Calculated properties

When orthorhombic Sc3TcC4 [Immm, No. 71] is calculated with r2SCAN meta-GGA, the shear modulus is 129 GPa and the Young's modulus is 317 GPa.
When monoclinic ScTi3N3 [Cm, No. 8] is calculated with r2SCAN meta-GGA, the energy above competing phases is 28 meV/atom and the states at Fermi level is 0.41 per eV per atom.
When a (111)-oriented surface of tetragonal Ta4O [I4/mmm, No. 139] is calculated with DFT (PBEsol), the work function is 3.65 eV.
We ran DFT (PBEsol) on orthorhombic Nb3CAs [Cmcm, No. 63] and found that its shear modulus is 87 GPa and its Young's modulus is 230 GPa.